crystal	symmetry	method	formation energy [eV per atom]
Mg₂PbP₂	P-4m2, #115	DFT (LDA)	-0.3